First-principles data

Compound	Theory	Remark	Rate constant kex(25 °C) per path for exchange with a surface atom [s⁻¹]	Rate constant kex(100 °C) per path for exchange with a surface atom [s⁻¹]	Rate constant kex(250 °C) per path for exchange with a surface atom [s⁻¹]	Rate constant kex(400 °C) per path for exchange with a surface atom [s⁻¹]
single Cu adatom on the Cu_0.75Pb_0.25 surface alloy on Cu(100) (alloyed in the top layer only)	transition-state theory on PBEsol with r2SCAN+rVV10's prefactor	not checked against measurements; the adatom is metastable, as it's lower once it enters or rearranges the surface; the added element's arrangement is assumed; the prefactor is assumed, and may be tenfold off	1.4e+07	1.7e+08	2.9e+09	1.4e+10